DFT results

With r2SCAN meta-GGA, we obtain for Cl on the Si site at the (131) twin boundary in C54 TiSi2 (substituting on the most compressed Si site, one solute atom per 0.73 nm², with a the shortest axis and c the longest) (remark: not checked against measurements) a segregation energy from a substitutional site in bulk TiSi2 (negative if bound) of 0.08 eV.

With DFT (PBEsol), we obtain for an atom of manganese in place of titanium at the coherent boundary between the (001) face of C54 TiSi2 and the O-terminated (0001) face of α-quartz SiO2 (one solute atom per 0.59 nm², matched at 1:1 surface cells, rotated by 0.1°, SiO2 strained by -2.9% and -3.4%, with a the shortest axis and c the longest) (remark: not checked against measurements; an idealized interface, with no sites tried inside the SiO2) a segregation energy from a substitutional site in bulk TiSi2 (negative if bound) (most stable site) of -0.19 eV.

With DFT (PBEsol), we obtain for Al substituting for Si at the coincidence interface of C54 TiSi2(001) with Si-terminated 3C-SiC(111) (one solute atom per 0.59 nm², matched at 3:7 surface cells, rotated by 10.7°, SiC strained by 1.6% and 1%, with a the shortest axis and c the longest) (remark: not checked against measurements; an idealized interface, with no sites tried inside the SiC) a segregation energy from a substitutional site in bulk TiSi2 (negative if bound) (most stable site) of -0.85 eV.

Calculations on Cl substituting for Ti at the metastable form of the coincidence interface of C54 TiSi2(001) with N-terminated TiN(111) (substituting for Ti 1.3 Å from the interface plane, one solute atom per 1.38 nm², matched at 7:19 surface cells, rotated by 4.2°, TiN strained by -3.1% and -3.6%, with a the shortest axis and c the longest) with r2SCAN meta-GGA (remark: not checked against measurements; an idealized interface, with no sites tried inside the TiN; the clean interface may be only metastable; the solute relaxes over 1 Å off that site) yield a segregation energy from a substitutional site in bulk TiSi2 (negative if bound) of -2.10 eV.

Calculations on S substituting for Si at the metastable form of the coincidence interface of C54 TiSi2(001) with N-terminated wurtzite AlN(000-1) (one solute atom per 0.79 nm², matched at 4:9 surface cells, rotated by 0.1°, AlN strained by 2.5% and 1.9%, with a the shortest axis and c the longest) with DFT (PBEsol) (remark: not checked against measurements; an idealized interface, with no sites tried inside the AlN; the clean interface may be only metastable; the solute relaxes over 1 Å off that site) yield a segregation energy from a substitutional site in bulk TiSi2 (negative if bound) (most stable site) of -0.33 eV.

With RPBE, we obtain for As substituting for Si at the coincidence interface of C54 TiSi2(001) with Ta-terminated WC-type TaN(0001) (one solute atom per 1.38 nm², matched at 7:19 surface cells, rotated by 4.2°, TaN strained by -1.2% and -1.8%, with a the shortest axis and c the longest) (remark: not checked against measurements; an idealized interface, with no sites tried inside the TaN) a segregation energy from a substitutional site in bulk TiSi2 (negative if bound) (most stable site) of -0.36 eV.

With r2SCAN meta-GGA, we obtain for Al substituting for Ti at the coincidence interface of C54 TiSi2(001) with Ru(0001) (substituting on the most compressed Ti site, one solute atom per 0.79 nm², matched at 1:3 surface cells, rotated by 29.9°, Ru strained by 2% and 1.4%, with a the shortest axis and c the longest) (remark: not checked against measurements; an idealized interface, with no sites tried inside the Ru) a segregation energy from a substitutional site in bulk TiSi2 (negative if bound) of -1.84 eV.

Calculations on Ti substituting for Si at the coincidence interface of C54 TiSi2(001) with bcc Ta(110) (substituting on the most open Si site, one antisite atom per 1.18 nm², matched at 6:15 surface cells, rotated by 10.7°, Ta strained by 1.6% and 0.2%, with a the shortest axis and c the longest) with r2SCAN meta-GGA (remark: not checked against measurements; an idealized interface, with no sites tried inside the Ta) yield a segregation energy from a substitutional site in bulk TiSi2 (negative if bound) of -0.53 eV.

Calculations on As substituting for Si at the coincidence interface of C54 TiSi2(001) with two sheets of graphene (one solute atom per 0.59 nm², matched at 1:4 surface cells, rotated by 0.1°, graphene strained by -2.8% and -3.4%, with a the shortest axis and c the longest) with r2SCAN+rVV10 (remark: not checked against measurements; an idealized interface, with no sites tried inside the graphene) yield a segregation energy from a substitutional site in bulk TiSi2 (negative if bound) (most stable site) of -0.90 eV.